Calculated properties

* CrMn2Pt (space group P4/mmm): PBEsol (remark: doubtful) bulk modulus 179 GPa